Calculated properties

formula & space group & system & functional & remark & result \\
\hline
cubic diamond (C) & - & N_i & r2SCAN with HSE06 band edges & a lower state may be missing; the host's gap may be too narrow & transition level above valence band (+1/0) 0.77 eV; transition level below conduction band (+1/0) 4.53 eV; transition level above valence band (0/-1) 4.04 eV; transition level below conduction band (0/-1) 1.26 eV \\
w-Al0.67Sc0.33N:Ga with Ga at 8.33% of cation sites & - & (0001) monodomain film, in-plane biaxial strain -1%, a single quasi-random Al28Sc16Ga4N48 configuration & r2SCAN+rVV10 & - & clamped-ion piezoelectric constant e33 -0.63 C/m²; internal-strain part of the piezoelectric constant e33 2.71 C/m²; clamped-ion elastic constant C33 378 GPa \\
bare amorphous InGaZnO4 substrate & - & C atom (bonded to 3 C and Ru; one of 2 alike) of intact adsorbed Ru(EtCp)2, adsorption density 0.86 nm⁻² & r2SCAN+rVV10 & one small patch, and a learned potential made the glass; a bond of the surface opens & shortest bond length C-C 1.42 Å; longest bond length C-C 1.50 Å; bond length C-Ru 2.20 Å; height above the adsorbate-free surface's top heavy atom 2.5 Å \\
clean W(110) surface & - & reaction [C4H10O3Si]H* + MoCl5 → [C4H10O3Si]MoCl4* + HCl at a full inhibitor layer of butyltrihydroxysilane (bound by Si(nBu)(OH)3 → SiC4H11O3* + ½ H2; 5.4 per nm²), less one molecule per cell,, 1.48 nm² supercell, gas pressure 10 Pa & transition-state theory on rev-vdW-DF2//r2SCAN+rVV10 & not checked against measurements; an unconfirmed saddle; each molecule is taken to wait as the bound ion; the adsorbed precursor is ionized, so this holds only at about one per cell; the reference layer relaxed to a lower form; the separated products may be too high; with estimated vibrations & log10 of the net rate per site in s⁻¹, ignoring competing reactions (250 °C) -0.5; log10 of the net rate per site in s⁻¹, ignoring competing reactions (400 °C) 2.1; log10 of the net rate per site in s⁻¹, ignoring competing reactions (550 °C) 2.8 \\
T-phase (P42/nmc) Hf0.5Zr0.5O2 (101) film with 5 layers of metal ions and vacuum on both sides & - & layered order with alternate Hf and Zr planes, 3.6 × 3.6 × 5.2 Å reference cell for indices, -1.5% biaxial lattice strain, no surface passivation & r2SCAN+rVV10 & not checked against measurements & mean cation Bader charge in cation layer 1 (counted from the polarization's positive face) 2.67 e; mean cation Bader charge in cation layer 2 (counted from the polarization's positive face) 2.69 e; mean cation Bader charge in cation layer 3 (counted from the polarization's positive face) 2.69 e; mean cation Bader charge in cation layer 4 (counted from the polarization's positive face) 2.69 e; mean cation Bader charge in cation layer 5 (counted from the polarization's positive face) 2.67 e \\
Rh & Fm-3m & Mg on Rh's site at the top of the slip by 1/6[11-2] on (111) & PBEsol on r2SCAN geometries & not checked against measurements & segregation energy (on the site nearest the fault plane, negative if bound) -0.140 eV \\
the Σ73 (661)[1-10] symmetric tilt grain boundary in fcc Cu & - & - & r2SCAN & not checked against measurements & work of separation to the crystal's plain, relaxed faces 2.96 J/m²; work of cleaving the perfect crystal on the boundary's planes 3.65 J/m² \\
H/Si(100)-(2×1) at one H per dimer atom & - & reaction H2 → H* + H* (opening one of the surface's Si-Si bonds), 1.18 nm² surface unit cell & ωB97M-V//r2SCAN+rVV10 & r2SCAN+rVV10 missed its lab check on barriers & activation barrier (from the adsorbed state) 2.72 eV; transition-state energy (relative to the separated reactants) 2.64 eV \\
amorphous multicomponent oxide with In, Ga and Zn cations in a mole ratio of 2:1:1 & - & In atom (bonded to 5 O and 1 H; to 6 O without the defect; 2.19 Å from the defect) at an O vacancy holding one H (charge +1; as H on metal; the missing O was bonded to 4 In; nearest metals In at 2.0 Å, In at 2.3 Å, In at 2.5 Å, In at 2.7 Å and In at 3.6 Å) & r2SCAN & such values missed their lab check, which had only other elements; a learned potential made the glass & quadrupole coupling C_Q of ¹¹⁵In 282 MHz; field-gradient asymmetry η 0.71 \\
reaction Ru(chd)(CO)3* + O* → Ru(CO)3* + cyclo[CH(O)CH2CH2CHCHCH]* on Ru(0001) precovered with 7.5 O per nm² & - & 1.59 nm² cell, chd: 1,3-cyclohexadiene & rev-vdW-DF2 & this method missed its lab check on clean surfaces' barriers; the barrier may be too high, as the path starts above the reactants' lowest state; only an estimate, as no saddle converged & activation barrier from the separately adsorbed reactants 3.54 eV \\
Ne + In system (two neutral atoms in free space) & - & energies in the center-of-mass system, collision at zero impact parameter, lowest state found & scalar-relativistic PBE0 & not checked against measurements & distance of closest approach (at 1000 eV) 0.4953 Å; distance of closest approach (at 3000 eV) 0.3257 Å \\
uncovered (100) face of Si0.5Ge0.5, reconstructed into asymmetric dimers with primitive (2×2) periodicity & - & Al atom (in C4H10Al; bonded to 2 C, and to Ge of the surface) of reacted AlEt3 (split into C4H10Al (on Ge) and C2H5 (on Si)), adsorption density 0.82 nm⁻² & HSE06 ΔSCF on r2SCAN+rVV10 geometries & not checked against measurements; one random arrangement of the alloy; other products may be lower & core-level Al 2p3/2 binding-energy shift (relative to Al bonded to 3 C in gaseous AlEt3) -0.91 eV \\
dissociation of adsorbed SiHCH3 into adsorbed SiCH3 and adsorbed H on the Ru/Si-terminated (110) surface of CsCl-type RuSi & - & - & harmonic transition-state theory on rev-vdW-DF2 & this method missed its lab check on barriers & log10 of the forward rate constant in s⁻¹ (200 °C) 10.5; log10 of the forward rate constant in s⁻¹ (300 °C) 11.1; log10 of the forward rate constant in s⁻¹ (400 °C) 11.6; log10 of the backward rate constant in s⁻¹ (300 °C, per site at unit coverages) 10.4 \\
anatase TiO2 & - & Fe_Ti, charge +2, spin 2, about Cs symmetry, nucleus: O with 1 Fe at 1.83 Å and 2 Ti at 2.04 to 2.06 Å, 1.83 Å from the atom with the most spin, mean of 2 alike & HSE06 & a lower, rearranged state exists & isotropic ¹⁷O hyperfine coupling a -7.85 MHz; axial ¹⁷O hyperfine coupling b (A∥ = a + 2b) -6.48 MHz; quadrupole coupling eQVzz/h of ¹⁷O -5.65 MHz; field-gradient asymmetry η 0.17; net spin on the atom (in its Voronoi cell) 0.135 electrons; net s spin on the atom (in its PAW sphere) 0.004 electrons \\
the gas-phase reaction [AgI]2 → 2 AgI & - & - & a collision-limit estimate on ωB97M(2)//PBE0-D3(BJ) & not checked against measurements & log10 of an upper bound on the high-pressure rate constant in s⁻¹ (200 °C) -5.2; log10 of an upper bound on the high-pressure rate constant in s⁻¹ (300 °C) -1.3; log10 of an upper bound on the high-pressure rate constant in s⁻¹ (400 °C) 1.5 \\
the aqueous cleavage of the Hf-O bond of Hf(OH)3-OZr(OH)3 (a cluster model of doped or mixed HfO2) by H2O2 (keeping its O-O bond) & - & 3 further explicit waters, etchant at 1 mol/L, an alternative to the lowest path found, a path on which the metal first binds the new group & PBE0-D3(BJ)/SMD//B3LYP-D4 & this method missed its lab check; the metal has fewer neighbors than in many solids, so may react far more easily than its film; the metal may hold too few waters; ωB97M-V's barriers on metals are below measured ones; forms with a further bridge, which can be much lower, were left out & Gibbs energy barrier at 25 °C (largest rise from the reactants or any minimum reached first) 66.3 kJ/mol \\